DFT results

crystal & symmetry & functional & result \\
\hline
rhombohedral Cs$_2$Rb$_2$BeAs$_2$ & R$\bar{3}$m & r2SCAN+rVV10 & electric field gradient V$_{zz}$ at As -4.49 ×10²¹ V/m²; EFG asymmetry (As) 0.00; absolute value of eQV_zz/h at the arsenic nucleus 33.7 MHz; highest pure quadrupole resonance frequency of arsenic 16.9 MHz \\
monoclinic GdYRu$_2$Si$_4$ & Pm & DFT (r2SCAN) & electric field gradient V$_{zz}$ at Gd 2.68 ×10²¹ V/m²; EFG asymmetry (Gd) 0.16; absolute value of eQV_zz/h at the gadolinium nucleus 82.2 MHz; highest pure quadrupole resonance frequency of gadolinium 41.3 MHz; electric field gradient V$_{zz}$ at Y 1.47 ×10²¹ V/m²; EFG asymmetry (Y) 0.68 \\